{"compound": "Pb(001) bonded to La2O3(0001)", "method": "r2SCAN+rVV10 with HSE06 band edges", "n-SBH [eV]": 2.13}
{"compound": "FeCo(110) [Pm-3m] on top of GeO2(110) [P42/mnm]", "method": "r2SCAN+rVV10", "d_min (film–substrate) [Å]": 1.95, "interface dipole Δ [eV]": -1.32}
{"compound": "VSi2 on GaAs(001)", "method": "r2SCAN with HSE06 band edges", "remark": "this method failed a lab check: a barrier's change between two contacts on one III–V crystal; this method failed a lab check: a barrier's change between two nitrides or other such compounds on Si or Ge", "n-SBH [eV]": 0.53, "p-SBH [eV]": 0.70}
{"compound": "Pm-3m PdCu3(110) on Fm-3m CdF2(110)", "method": "r2SCAN+rVV10 with HSE06 band edges", "remark": "this method failed a lab check: a barrier's change between two metals on one substrate", "n-SBH [eV]": 0.63, "p-SBH [eV]": 4.59}
{"compound": "H_i at the Pt(001)/GaAs(001) interface", "system": "1.56×10¹⁴ atoms/cm²", "method": "hybrid DFT (HSE06)", "remark": "a coarse k-mesh; an idealized interface; the same calculation in r2SCAN failed its lab check on Si and Ge", "ΔΦBn (doped − undoped) [eV]": 0.00}
{"compound": "SrF2(111) [Fm-3m] on top of W(110) [Im-3m]", "method": "r2SCAN+rVV10", "remark": "this method missed its lab check", "zero-frequency relative permittivity of the film's bulk crystal in the out-of-plane direction": 6.49, "optical permittivity ε_opt of the film material (bulk crystal, along the film normal)": 2.18}
{"compound": "P63/mmc InSe(0001) on Pbcm PbO(100)", "method": "r2SCAN+rVV10", "ideal work of separation (W_sep) [J m⁻²]": 0.28, "d_min (film–substrate) [Å]": 3.75, "interface dipole Δ [eV]": 0.24}
{"compound": "P-6m2 NbN(10-10) on Pm-3m ScPt3(100)", "method": "r2SCAN+rVV10", "ideal work of separation (W_sep) [J m⁻²]": 3.31, "d_min (film–substrate) [Å]": 2.04, "contact potential difference [eV]": 0.80}
{"compound": "Mg2SiO4(100) [Pnma] on top of BaHBr(001) [P4/nmm]", "method": "r2SCAN+rVV10", "ideal work of separation (W_sep) [J m⁻²]": 0.63, "d_min (film–substrate) [Å]": 2.50, "interface dipole Δ [eV]": -1.06}
{"compound": "Pm-3m PrB6(111) on P63mc InN(10-10)", "method": "r2SCAN+rVV10", "d_min (film–substrate) [Å]": 1.46, "interface dipole Δ [eV]": -0.42}
{"compound": "Cr(100) [Im-3m] on top of InSe(0001) [R3m]", "method": "r2SCAN+rVV10", "d_min (film–substrate) [Å]": 2.49, "interface dipole Δ [eV]": -1.49}
{"compound": "ScPd3(100) [Pm-3m]/CuSbS2(001) [Pnma] interface", "method": "r2SCAN+rVV10 with HSE06 band edges", "remark": "this method failed a lab check: a barrier's change between two metals on one substrate", "n-SBH [eV]": 0.75, "p-SBH [eV]": 0.89}